Calculated properties

| Compound | Case | Method | Maximum distance from Te to its first-shell neighbors [Å] | Mean transverse strain ε_trans [%] |
|---|---|---|---|---|
| marcasite-type RuTe2 | uniaxially strained by +3.6% along [100] | GGA-PBE | 2.982 | -0.956 |